Simulation summary

Within DFT-PBEsol, CrZn2Te3 in Imm2 (at 6 GPa) is found to have a net moment of 0.67 μB per atom.

SnPS3 in P21/c (+1.5% biaxial strain in the (001) plane) was studied in PET-OMat-S (machine-learned potential), where its energy relative to the unstrained cell equals 1.098 meV/atom and its mean in-plane stress, positive in tension equals 0.444 GPa.

the lithium oxide Li2O in Pn-3m, No. 224 was studied in hybrid DFT (HSE06), where its calculated smallest direct gap equals 4.624 eV.

Within DFT-PBEsol, the strontium hafnium titanium oxide Sr3Hf2TiO9 in P4/mmm, No. 123 is found to have a calculated band gap of 1.84 eV.

GeBi3SbTe7 in P3m1, No. 156 was studied in rVV10, where its energy of formation equals -0.18 eV per atom.

Within PET-OMAD-S (machine-learned potential), the Sr-In compound SrIn2 in P63/mmc, No. 194 (-2% uniaxial strain along [1-100]) is found to have a volume of 28.4 Å³ per atom.

the indium aluminum oxide InAlO3 in Pm-3m, No. 221 was studied in DFT (LDA), where its density of states within about 0.2 eV of the Fermi level equals 0.256 states/eV per atom, its shear modulus (Hill average) equals 94.73 GPa, its Young's modulus (Hill average) equals 246.8 GPa, its elastic constant C11 equals 318.0 GPa, its elastic constant C12 equals 153.2 GPa and its elastic constant C44 equals 104.0 GPa.

Within PBE+D3(BJ), Al2SeS in P-3m1, No. 164 is found to have a volume of 23.0 Å³ per atom.

Within PET-OMAD-S (machine-learned potential), the scandium gallium nitride ScGaN2 in P3m1, No. 156 (+2% biaxial strain in the (11-20) plane) is found to have a volume of 13.1 Å³ per atom.

Within rSCAN, the copper bismuth sulfide CuBiS2 in P3m1, No. 156 (at 6 GPa) is found to have a density of states within about 0.2 eV of the Fermi level of 0.555 states/eV per atom and a mean Fermi velocity of 4.380 10⁵ m/s.

the Ni-Cu compound NiCu in P-6m2, No. 187 was studied in PET-OMat-S (machine-learned potential), where its volume equals 11.2 Å³ per atom.

Li2BiPF12 in P-1, No. 2 was studied in DFT-PBEsol, where its calculated smallest direct gap equals 2.299 eV.

the cadmium cobalt oxide CdCoO2 in R-3m, No. 166 was studied in DFT (r2SCAN), where its largest spin moment on one atom equals 2.590 μB.

In the lab, InF3 (R-3c) shows a band gap of 8.2 eV. Within hybrid DFT (HSE06), the indium fluoride InF3 in R-3c, No. 167 (started as R-3c) is found to have a calculated band gap of 6.38 eV.

Within MACE-MPA-0 (machine-learned potential), EuCO3 in R3m, No. 160 is found to have a lowest optical phonon at the zone centre (negative if imaginary) of 92.49 cm⁻¹.

Ag5F3I2 in Immm, No. 71 was studied in PBE+D3(BJ), where its lattice constant a equals 3.985 Å, its lattice constant b equals 5.411 Å, its lattice constant c equals 17.93 Å, its density equals 7.303 g/cm³, its mean distance to the nearest neighbour equals 2.520 Å and its shortest distance from F to its first shell of neighbours equals 2.348 Å.